compound; space group; theory; result
SrNpN3; Pm-3m, no. 221; HSE; calculated minimum direct band gap 0.83 eV
Zr2CN; P4/mmm, no. 123; r²SCAN; ΔEf -1.52 eV/atom